First-principles data

| Crystal | Case | Theory | Remark | Infrared intensity (per cell, field normal to the surface) [km/mol] |
|---|---|---|---|---|
| alpha-cristobalite SiO$_{2}$ (101) surface carrying 4.9 × 10¹⁴ single silanols/cm² | band of the symmetric N-C stretch of CH3 bonded to N (mixed with the rock of CH3 bonded to N; Si-N stretch of N bonded to two C and Si; the higher in wavenumber of 2 such; one mode per cell) at the reacting site after the step O-H* + SiMe2(NMe2)2 → O-SiMe(NMe2)2* + CH4, 1.6 nm² cell | r²SCAN+rVV10 | not checked against measurements; the product may have lower forms | 53 |